Simulation summary

| Formula | Symmetry | System | Method | Remark | Result | measured |
|---|---|---|---|---|---|---|
| V2W4C3N3 | No. 156 | lattice parameters set to Nb2W4C3N3 values | PBEsol | - | compression modulus 267 GPa | - |
| ReMoPBi3 | Cm | - | MACE-MPA-0 (machine-learned potential) | - | volume per atom 21.6 Å³ per atom | - |
| C2I6Se | No. 11 | at a pressure of 3 GPa | B3LYP | doubtful | calculated minimum direct band gap 0.930 eV | - |
| LaY3Hf4O14 | R-3m | -0.5% biaxial strain in the (0001) plane | HSE06 | - | volume per atom 13.1 Å³ per atom | - |
| hafnium tin platinum sulfide (HfSnPt2S8) | No. 10 | under biaxial strain of -1% in the (001) plane | rVV10 | - | volume per atom 21.0 Å³ per atom | - |
| CoNiCu3Al5 | P4mm | - | r2SCAN | - | polycrystalline shear wave velocity 3.589 km/s; θD from the mean sound velocity 515.4 K | - |
| thallium strontium bismuth oxide (TlSr2BiO5) | No. 71 | - | PBEsol | - | conduction-band effective mass 1.45 m0 | - |
| C7H5P | No. 7 | under uniaxial strain of +1% in the [010] direction | r2SCAN | doubtful: the cell may not be fully relaxed | harmonic average of the effective mass of holes over crystal directions 3.034 m0 | - |
| Ta2W3 intermetallic | No. 139 | - | r2SCAN+SOC | - | volume per atom 16.6 Å³ per atom | - |
| RhCu2Al4 intermetallic | No. 65 | under biaxial strain of -2% in the (001) plane | r2SCAN | - | volume per atom 13.9 Å³ per atom | - |
| Xe | Fm-3m | - | SevenNet-l3i5+D3(BJ) (machine-learned potential) | - | compression modulus 7 GPa | Xe (fcc, Fm-3m): bulk modulus 3.6 GPa (low temperature) |
| CuSiS2Se | C2/m | +3.6% biaxial strain in the (001) plane | r2SCAN+rVV10 | - | cell length a 13.19 angstrom; length of lattice vector b 3.510 angstrom; unit cell dimension c 9.316 angstrom; ρ 3.638 g/cm^3; average nearest-neighbor distance 2.205 angstrom; minimum first-shell distance around Se 2.280 angstrom | - |